First-principles data

rev-vdW-DF2//r2SCAN+rVV10 gives the etch step *Hf + *OH + HF(g) + HF(g) → *Hf-F + HF(g) + H2O(g) (HF turning OH into H2O, with a second HF as the proton's relay) on hydroxyl-terminated m-HfO₂(1̄11) with 2.3 terminal and 2.3 bridging OH groups per nm² (1.31 nm² cell) (remark: not checked against measurements) an energy of reaction between the separated reactants and the separated products of -0.19 eV, a lowest reaction energy found among the sites, separated reactants to separated products of -0.52 eV and a final-state energy before desorption, relative to the separated reactants of -2.36 eV. optB88-vdW//rev-vdW-DF2 predicts that bond scission in Mo(NH₃)(PF₃)₂* to give Mo(NH₃)(PF₃)* and PF₃* on a β-Mo₂N(001) slab terminated by Mo and N atoms (remark: this method puts whole depositions too far uphill) has a ΔE_rxn (species adsorbed separately) of 0.58 eV. r2SCAN+rVV10 predicts that the etch step (*Ge)GeBr3 + Br(g) → *Ge• + GeBr4(g) (Br• breaking the last Ge-Ge back bond; once the site has reacted with 2 HBr) on Ge(100)-(2×1):H with one H on each dimer atom (1.28 nm² cell) (remark: not checked against measurements; a structure isn't fully relaxed; without the halogen atom's spin-orbit coupling) has an energy of reaction between the separated reactants and the separated products of -0.97 eV. RPBE//rev-vdW-DF2 gives dissociation of adsorbed AlH(CH₃)Cl into Al(CH₃)Cl* and H* on Al-terminated NiAl(100) (remark: this method puts whole depositions too far uphill) a ΔE_rxn (species adsorbed separately) of -0.05 eV. rev-vdW-DF2//r2SCAN+rVV10 predicts that the reaction Ga-O-H* + Sn(NMe2)4 → Ga-O-Sn(NMe2)3* + HNMe2 (next cycle's ligand exchange; following O-H* + GaMe3 → O-GaMe2* + CH4 and then O-GaMe2* + H2O → O-GaMe(OH)* + CH4 and then O-GaMe(OH)* + H2O → O-Ga(OH)2* + CH4; the grafted Ga is bonded to one O and one OH of the surface) on (101)-oriented alpha-cristobalite SiO₂ with a silanol number of 4.9 OH/nm2 (all single silanols) (1.63 nm² cell) (remark: not checked against measurements; the starting surface has a lower form) has a net energy change from isolated reactants to isolated products of -1.38 eV, a reaction energy ΔE from non-interacting reactants to adsorbed products, desorption not included of -2.49 eV and an energy of desorption of the volatile reaction product of 1.11 eV. rev-vdW-DF2 gives the NiSi(010) surface step SiHCl₂(ad) → SiCl₂(ad) + H(ad) (Ni/Si-terminated, cell edges b < a < c) (remark: not checked against measurements) a ΔE_rxn (species adsorbed separately) of -0.61 eV. rev-vdW-DF2 gives SiH₂I₂* → SiHI₂* + H* on Si-terminated C54-TiSi₂(111) with preadsorbed N(CH₃)₂ at 3.7 nm⁻² (1.36 nm² cell) (remark: not checked against measurements; it may split as it lands; the layer rearranges into a higher form than its reference, and a lower one may exist) a ΔE_rxn (species adsorbed separately) of -0.50 eV. rev-vdW-DF2 predicts that the step TaBr* → Ta* + Br* on the Al-terminated Al₃Ta(110) surface with an Al precoverage of 6.5 nm⁻² (1.4 nm² cell) (remark: this method puts whole depositions too far uphill; an adsorbed state may be short-lived) has a ΔE_rxn (species adsorbed separately) of 0.74 eV. HSE06-D3(BJ)//r2SCAN+rVV10 gives the reaction OH* + tBuOH → OtBu* + H2O (surface group's replacement) on hexagonal La₂O₃(0001) hydroxylated to 10.0 OH/nm² (1.20 nm² cell) (remark: not checked against measurements; the product isn't quite the equation's) an E(separated products) − E(separated reactants) of -0.12 eV, a product-complex energy relative to the separated reactants (products adsorbed, not yet desorbed) of -0.72 eV and a desorption energy of the volatile product of 0.60 eV. r2SCAN+rVV10 predicts that the reaction Si-Si + H2S → Si-SH + H-Si of one molecule with one Si-Si bond in non-crystalline SiC hydrogenated to 42 at.% H (cell formula Si₄₀C₄₄H₆₀) (mean over 3 typical bonds) (remark: this method missed its lab check on reaction energies; the glass is a bond-switching model; many such bonds gave no path) has a ΔE_r with respect to the isolated gas molecule and the empty glass host (exothermic if < 0) of 0.92 eV. optB88-vdW//rev-vdW-DF2 gives the reaction H2* → 2 H* on Al/Co-terminated CoAl(110) precovered with 14.3 Al per nm² (0.91 nm² cell) (remark: not checked against measurements; an adsorbed state may be short-lived) a ΔE_rxn (species adsorbed separately) of -0.89 eV. r2SCAN+rVV10 gives the reaction H* + H* → H2(g) (recombinative desorption) at two bonded surface atoms (In-H and As-H) on otherwise clean GaAs(110) (1.35 nm² cell) (remark: not checked against measurements) a reaction energy ΔE_r to the isolated products of -0.01 eV, a reaction energy with products still adsorbed of -0.10 eV and a desorption energy of the volatile product of 0.09 eV. r2SCAN+rVV10 gives the etch step CH2F2(g) → CH2 (on 1 Si) + 2 F (each on 1 Si) (CH2F2 breaking its C-F bond) on clean 4H-SiC(112̄0) (1.07 nm² cell) (remark: not checked against measurements; its electronic state is in doubt) a reaction energy relative to the separated reactants of -3.78 eV. optB88-vdW//rev-vdW-DF2 predicts that CF₂CCHCCF* → CCCHCCF₂* + F* on Al/Cu-terminated θ-CuAl₂(101) (remark: not checked against measurements) has a ΔE_rxn (species adsorbed separately) of -1.85 eV. rev-vdW-DF2//r2SCAN+rVV10 predicts that the reaction O-H* + AlCl3 → O-AlCl2* + HCl (first ligand exchange) on amorphous Ta2O5 with 4.7 OH per nm² (1.27 nm² cell) (remark: not checked against measurements; one patch of a glass that a learned potential made) has an E(separated products) − E(separated reactants) of -1.57 eV, an overall reaction energy at the best site found, separated reactants to separated products of -1.87 eV, a product-complex energy relative to the separated reactants (products adsorbed, not yet desorbed) of -2.02 eV and a desorption energy of the volatile product of 0.44 eV. rev-vdW-DF2 gives the conversion of Ta(NH₃)I* to Ta(NH₂)(HI)* on N-terminated ε-TaN(101̄1) (remark: this method puts whole depositions too far uphill) a ΔE_rxn (species adsorbed separately) of 1.22 eV.